- sodium barium oxide Na₄BaO₃ [R-3, No. 148], element: Na, temperature: 600, vacancies: 2: PET-MAD, by classical dynamics (remark: the mean slope of a curved Arrhenius plot) activation energy of Na's diffusion with 2% of its sites empty, in dynamics under a universal potential 0.41 eV